Within PET-MAD-S 1.6 (machine-learned potential), the Sc-Au-Ag compound Sc2Au2Ag3 (space group No. 12) is found to have a bulk modulus K of 93 GPa.

Ti7Ni (space group Im-3m) was studied in HSE06, where its bulk modulus K equals 124 GPa.

ordered ZnS0.4Se0.2Te0.4 (space group No. 8) was studied in Stillinger-Weber (force field), where its bulk modulus K equals 87 GPa.

Within r2SCAN+rVV10, ordered Hf0.8Zr0.2S1.6Te0.4 (space group No. 156) is found to have a bulk modulus K of 34 GPa.

the Ba-Cu-Au-Bi compound Ba4CuAuBi2 (space group No. 123) was studied in PBEsol, where its bulk modulus K equals 33 GPa.

Within MACE-MPA-0 (machine-learned potential), the Ni-Pb-Ga compound Ni2PbGa2 (space group No. 194) (lattice parameters set to Pt2PbGa2 values) is found to have a bulk modulus K of 37 GPa.

Within r2SCAN, the Ti-Nb-Co compound TiNbCo6 (space group No. 225) is found to have a bulk modulus K of 247 GPa.

Within PBEsol, lutetium pyrosilicate (Lu2Si2O7) (space group No. 227) is found to have a bulk modulus K of 241 GPa.

ordered Ta0.5Nb0.5W3 (space group No. 65) was studied in HSE06, where its bulk modulus K equals 296 GPa.

AgEuTeF (space group No. 129) was studied in r2SCAN, where its bulk modulus K equals 54 GPa.

Al2NP (space group No. 8) was studied in PET-OMat-S (machine-learned potential), where its bulk modulus K equals 119 GPa.

C6H8In2O4 (space group No. 2) was studied in rVV10, where its bulk modulus K equals 26 GPa.